Within TASK, N-site C (CN) (site 4 of 5) in Ga₅AlN₅P in No. 8 (with 10% carbon) is found to have a theoretical widest band gap in the vicinity of the Fermi level of 1.154 eV and a theoretical E_LUMO − E_HOMO of 0.000 eV.
Ge-site vanadium in chalcopyrite cadmium germanium phosphide (1 of 8 replaced) was studied in PBEsol+DMFT, where its maximum long-time d-shell magnetic moment in the paramagnetic phase equals 1.208 μ_B and its instantaneous d-shell moment (maximum over sites) equals 2.008 μ_B.
Nb₄AlC₂P in No. 187 was studied in SevenNet-0 (machine-learned potential), where its volume equals 14.3 Å³ per atom.
Within DFT (r2SCAN), As-site S (SAs) (site 2 of 2) in ordered HgGeP₀.₅As₁.₅ in No. 5 (with 16.7% sulfur) is found to have a lattice parameter along the a axis of 12.68 Å, a b-axis length of 5.940 Å, a unit-cell parameter c of 5.947 Å, an average nearest-neighbor distance at the 4-coordinate dopant site of 2.660 Å and a lattice volume change on a per-atom basis of 1.443 %.